Task: estimate the ωB97X-D3(BJ) result for gaseous MoF3Cl2⁻ (triplet, anion of: dichlorotrifluoromolybdenum).
Answer: maximum Cl–Mo–F valence angle 177 deg, smallest F–Mo–F bond angle 88 deg and largest F–Mo–F bond angle 121 deg

Task: estimate the HSE06 hybrid DFT result for N incorporated on the O sublattice next to H at an interstitial site in β-gallium(III) oxide (space group C2/m, #12) (charge +1, spin 1/2, on the O site with 3 Ga at a mean 1.87 Å, about C1 symmetry, nucleus: O with 3 Ga at 1.84 to 1.94 Å, 2.95 Å from the atom with the most spin) (remark: this charge is never the stable one).
Answer: a$_{iso}$(¹⁷O) -4.68 MHz, A$_{dip}$(¹⁷O) (A∥ = A$_{iso}$ + 2A_dip) -4.29 MHz, ¹⁷O nuclear quadrupole coupling e²Qq/h 6.27 MHz, asymmetry parameter of the electric-field-gradient (EFG) tensor 0.06, local spin population from Voronoi analysis 0.024 electrons and N$_{s}$↑ − N$_{s}$↓ in the atom's PAW sphere 0.001 electrons